First-principles data

r2SCAN+rVV10 gives the reaction Ru(tmm)(CO)3 → C7H5O3Ru* + H* (by C-H scission; Ru(tmm)(CO)3 = tricarbonyl(trimethylenemethane)ruthenium) at a full inhibitor layer of methanesulfonic acid (bound by MeSO3H → CH3SO3* + ½ H2; 5.7 per nm²) on bare Ru(0001) (1.57 nm² cell) (remark: not checked against measurements; a higher saddle may lie on the way; an inhibitor lifts off the surface, over an unknown barrier; includes a rearrangement of the surface; the inhibitors move aside, over an unknown barrier) an apparent activation energy relative to the separated reactants of 2.49 eV, an activation barrier from the adsorbed state of 2.90 eV and an inhibitor-induced shift in transition-state energy (inhibited minus uninhibited surface, each at its best site) of 6.12 eV.

harmonic transition-state theory on r2SCAN+rVV10//rev-vdW-DF2 gives the surface step AlH2(acac)* → AlH2* + acac* on the Mo(110) surface (acac: acetylacetonate) (remark: the same calculation in rev-vdW-DF2 missed its lab check on barriers; DFT didn't follow the whole path) a log₁₀ of the forward rate constant k_f (s⁻¹) at 200 °C of 9.2, a log₁₀ of the forward rate constant k_f (s⁻¹) at 300 °C of 9.9, a log₁₀ of the forward rate constant k_f (s⁻¹) at 400 °C of 10.4, a log10 of the site-normalized backward rate constant in s⁻¹ at unit coverages, 300 °C of 10.3 and a log10 of the reactive uptake coefficient per gas-surface collision at T = 300 °C of 0.0.